DD-PBE0 on HSE06 geometries predicts that Au on Si's site next to N on Si's site in diamond cubic Si (space group Fd-3m) (charge -1, spin 1/2, about Cs symmetry, nucleus: Si with 4 Si at 2.31 to 2.36 Å, 3.83 Å from the atom with the most spin, mean of 2 alike) has an integrated spin magnetization in the atom's Voronoi volume of 0.019 electrons.